DFT results

We ran r2SCAN+rVV10 on Rb2PbPuSe4 (P2/m) (remark: may be too low, without LO-TO splitting) and found that its upper limit of the phonon spectrum is 174 cm-1.
When Ba₃TeS₂ (P3̄m1) is calculated with r2SCAN+rVV10 (remark: without LO-TO splitting), the ω_max(Γ) is 225 cm-1.
We ran r2SCAN+U on NiV₂O₁₀P₂ (P2₁/c) and found that its P a-axis RMS displacement at 298 K is 0.059 Å, its root-mean-square displacement of phosphorus atoms along b at 298 K is 0.058 Å, its rms displacement of P along c at 298 K is 0.066 Å, its O a-axis RMS displacement at 298 K is 0.089 Å, its root-mean-square displacement of oxygen atoms along b at 298 K is 0.083 Å and its rms displacement of O along c at 298 K is 0.091 Å.
When n-type carriers in 3R-WSe₂ (R3m) is calculated with r2SCAN with spin–orbit coupling (remark: The undoped crystal's own electrons and holes change the coefficient by 10 μV/K or more up to 10¹⁸ per cm³ at 900 K, and the second set's often at heavier doping and lower temperature too. Those values hang on the gap, and on giving electrons and holes the same relaxation time. r2SCAN usually makes a gap too narrow. HSE06 gives these bands a gap of 1.36 eV), the absolute Seebeck coefficient S(T = 300 K) at doping level N = 1e+18 cm⁻³ is -500 μV/K, the absolute Seebeck coefficient S(T = 300 K) at doping level N = 1e+19 cm⁻³ is -304 μV/K, the absolute Seebeck coefficient S(T = 300 K) at doping level N = 1e+20 cm⁻³ is -131 μV/K and the absolute Seebeck coefficient S(T = 300 K) at doping level N = 1e+21 cm⁻³ is -68 μV/K.